First-principles data

the abstraction reaction GeH4 + NH2 → GeH3 + NH3 in the gas phase was studied in ωB97X-D3(BJ), where its N-H distance (new bond in the second product) equals 1.01 Å, its N-H Mayer bond order (new bond in the second product) equals 1.00 and its Hirshfeld charge on the N in the second product equals -0.33 e.
NH3 oxidative addition at the (acac)Cu fragment to form (acac)CuH(NH2) in the gas phase (acac: acetylacetonate) was studied in ωB97X-D3(BJ) (remark: a species has a lower, rearranged form; a species is a high-lying triplet, not what would really form), where its N-H distance (broken bond, in the product) equals 2.55 Å, its N-H Mayer bond order (broken bond, in the product) equals 0.00, its Cu-N distance (new bond in the product) equals 1.97 Å, its Cu-N Mayer bond order (new bond in the product) equals 0.56, its Cu-H distance (new bond in the product) equals 1.55 Å and its Cu-H Mayer bond order (new bond in the product) equals 0.90.